Computed values

We ran r2SCAN meta-GGA on zirconium replacing hafnium paired with barium replacing hafnium in baddeleyite-type hafnium dioxide and found that its lowest energy found relative to the nearest-neighbour configuration for defects 4.54 Å apart in charge state -2 is 0.04 eV.